{"compound": "AlCl3 adsorbed on Al/Cu-terminated θ-CuAl2(101)", "method": "r2SCAN+rVV10//rev-vdW-DF2", "remark": "the same calculation in rev-vdW-DF2 missed its lab check on binding energies", "harmonic ΔG_ads at 200 °C, 10 Pa [eV]": -0.56, "harmonic ΔG_ads at 300 °C, 10 Pa [eV]": -0.33, "harmonic ΔG_ads at 400 °C, 10 Pa [eV]": -0.09}
{"compound": "AlH2(iPr-amd) adsorbed on Al-terminated NiAl(100)", "system": "iPr-amd: N,N'-diisopropylacetamidinate", "method": "r2SCAN+rVV10//rev-vdW-DF2", "remark": "the same calculation in rev-vdW-DF2 missed its lab check on binding energies; some starts fell apart, so it may be short-lived", "harmonic ΔG_ads at 200 °C, 10 Pa [eV]": -1.74, "harmonic ΔG_ads at 300 °C, 10 Pa [eV]": -1.39, "harmonic ΔG_ads at 400 °C, 10 Pa [eV]": -1.05}